When monoclinic Ag1 Bi2 Na1 S4 [C2] is calculated with r2SCAN, the V/N is 23.5 Å3/atom.
We ran r2SCAN on cubic Ca1 In1 [Pm-3m] and found that its V/N is 28.3 Å3/atom.
We ran r2SCAN on tetragonal O10 Si3 Sr1 Y2 [P4/mmm] and found that its total magnetic moment per atom is 0.00 μB per atom.
We ran r2SCAN on orthorhombic K1 Li1 Pt1 S3 [Cmcm] and found that its E_f is -0.87 eV atom⁻¹.
When monoclinic Bi5 Cs1 S8 [C2/m] is calculated with r2SCAN+rVV10, the total magnetic moment per atom is 0.00 μB per atom.
When rhombohedral La3 P8 Th5 [R-3m] is calculated with r2SCAN, the V/N is 26.1 Å3/atom.
We ran r2SCAN on cubic Lu1 Pt2 [Fd-3m] and found that its hyperbolic window width ΔE is 0.00 eV, its chroma C* is 11, its lightness in CIE L*a*b* colour space is 81, its a* value is -6, its color coordinate b* is -9 and its smallest eigenvalue of the plasma frequency tensor is 4.09 eV.
When cubic Li1 S2 Sb1 [Fd-3m] is calculated with r2SCAN, the electron effective mass m* is 0.40 m0.